DFT results

KMnCl3 [P4/mbm], (100) surface, 6.9 Å film | BEEF-vdW (remark: not the ground state; doubtful: it includes the strain energy of another functional's geometry) | surface energy per unit area 0.18 J/m2
Sn2NiF6 [P-3], (10-10)-oriented surface, 15.2 Å thick film | PBEsol+U (remark: doubtful: it includes the strain energy of another functional's geometry) | surface energy per unit area 0.40 J/m2
SrYAgSTe2 [Cmcm], (010)-oriented surface, 21.4 Å thick film | PBEsol | surface energy per unit area 0.60 J/m2
Fe6Co [I4/mmm], (110)-oriented surface, 7.9 Å thick film | MACE-MPA-0 (machine-learned potential) | surface energy per unit area 2.44 J/m2
Mg2Cd3S4Te [R3m], (11-20) surface, 6.3 Å film | r²SCAN | surface energy per unit area 0.47 J/m2
CaCu2Al [R-3m], (10-10)-oriented surface, 12.1 Å thick film | PET-OMat-S (machine-learned potential) | surface energy per unit area 1.19 J/m2
ZrMoGe [Pnma], (001) surface, 12.4 Å film | vdW-DF2 (remark: doubtful: it includes the strain energy of another functional's geometry) | surface energy per unit area 1.70 J/m2
Cu3Au-type CrPt3, (311)-oriented surface, 7.0 Å thick film | r²SCAN (remark: doubtful: it includes the strain energy of another functional's geometry) | surface energy per unit area 2.21 J/m2
ScHf2Si2 [P4/mbm], (100)-oriented surface, 10.5 Å thick film | PBEsol | surface energy per unit area 2.30 J/m2
Ti2VSi3 [Amm2], (010)-oriented surface, 7.5 Å thick film | PBEsol | surface energy per unit area 2.29 J/m2
Ti6AuAs2 [P-62m], (10-10) surface, 12.1 Å film | r²SCAN | surface energy per unit area 1.96 J/m2
La3RhAg2In3 [P-62m], (10-10)-oriented surface, 19.5 Å thick film | HSE06 (remark: doubtful: it includes the strain energy of another functional's geometry) | surface energy per unit area 0.78 J/m2
LaPdAgSn2 [P4/nmm], (100) surface, 6.8 Å film | MACE-MPA-0 (machine-learned potential) | surface energy per unit area 0.86 J/m2
IrCo2NiGa4 [R-3m], (10-10)-oriented surface, 4.7 Å thick film | r2SCAN+rVV10 (remark: doubtful: it includes the strain energy of another functional's geometry) | surface energy per unit area 1.84 J/m2
MnB (manganese monoboride) [Cmcm], (100)-oriented surface, 5.8 Å thick film | PET-OMat-S (machine-learned potential) | surface energy per unit area 3.27 J/m2
InTeS [Cmcm], (001)-oriented surface, 14.2 Å thick film | LDA | surface energy per unit area 0.28 J/m2
BaZn2AlSn [I4mm], (100)-oriented surface, 9.2 Å thick film | PET-MAD-S 1.6 (machine-learned potential) | surface energy per unit area 0.78 J/m2
CoPt2Ni [R-3m], (11-20)-oriented surface, 8.0 Å thick film | HISS (remark: doubtful: it includes the strain energy of another functional's geometry) | surface energy per unit area 2.09 J/m2
Fe5Si [Cmmm], (010)-oriented surface, 11.8 Å thick film | r²SCAN (remark: doubtful) | surface energy per unit area 2.76 J/m2
Mg2Y3Sc [P4/mmm], (101)-oriented surface, 13.9 Å thick film | PBEsol (remark: doubtful: the cells may differ in a second way, such as a distortion that only some of them made, so their differences needn't come from the stated change) | surface energy per unit area 1.07 J/m2
NaBeP [P4/nmm], (100)-oriented surface, 11.2 Å thick film | N12-SX (remark: doubtful: it includes the strain energy of another functional's geometry) | surface energy per unit area 0.68 J/m2
Hf4CN3 [P-3m1], (10-10)-oriented surface, 10.9 Å thick film | HSE06 (remark: doubtful: it includes the strain energy of another functional's geometry) | surface energy per unit area 2.42 J/m2
ordered In0.5Ga0.5S [P21/m], (010)-oriented surface, 11.0 Å thick film | r²SCAN | surface energy per unit area 0.28 J/m2
Ta3Mo2Fe [P4/mmm], (110)-oriented surface, 8.9 Å thick film | EAM (force field) | surface energy per unit area 2.21 J/m2